(110) GaSiO3 surface (I41/a, tetragonal)
functional: DFT-r2SCAN
specific surface energy: 0.86 J/m²